Computed values

Formula & Space group & System & Method & Remark & E_sol (no ZPE) [eV] & Solution energy E_sol with r²SCAN ZPE [eV] \\
\hline
dititanium nitride & No. 136 & one Cl atom captured by the Ti monovacancy, Cl coordination: 5 Ti + 4 N, incl. E_f(V_Ti) vs. elemental Ti, Cl source: HCl, H2 released & r2SCAN+rVV10 on rescaled r2SCAN geometries & not checked against measurements & 3.75 & 3.75 \\